Simulation summary

crystal  theory  result
tetragonal InGaAs₂(001) [zincblende (100)]/L-Mg₂NF(001)  r²SCAN+rVV10 with HSE06 band edges  valence offset (film less substrate) 1.73 eV; conduction offset (film less substrate) -1.38 eV
Al0.1875Ga0.8125N/In0.1875Al0.6875Ga0.125N on GaN(0001)  HSE06 + spin-orbit coupling  electron barrier from the first layer into the second 0.022 eV; calculated first layer's gap 3.572 eV; calculated second layer's gap 3.781 eV